Simulation summary

1. InGaZnO₄ (amorphous), O atom (neighbours Zn at 2.07 Å (which has 4 O), In at 2.20 Å (5 O), In at 2.29 Å (5 O), In at 2.36 Å (5 O); 2.4 Å from the defect) at an O vacancy holding one H (charge -1; as H on metal; the missing O was bonded to 3 In; nearest metals In at 1.9 Å, In at 2.0 Å, In at 2.2 Å, Zn at 3.0 Å and In at 3.1 Å): LAK on r²SCAN geometries (remark: such values missed their lab check; a learned potential made the glass; it may ionize in a larger cell; metals trap two of the electrons, and in HSE06 such forms are almost never as stable as charge +1) C_Q(¹⁷O) 4.40 MHz, quadrupolar asymmetry parameter η_Q 0.57